AlTi₂N MAX phase | PW91 (remark: doubtful: it includes the strain energy of another functional's geometry) | formation energy from the elements -1.18 eV/atom
lanthanum molybdenum boride (LaMo₂B₂) in I4/mmm | optB88-vdW | formation energy from the elements -0.13 eV/atom
ZrTiGe2 in R-3m | r2SCAN | formation energy from the elements -0.70 eV/atom
CaCN2 in R-3m | PBEsol | formation energy from the elements -0.95 eV/atom; vs measured: formation enthalpy = -83.8 kcal/mol (298 K)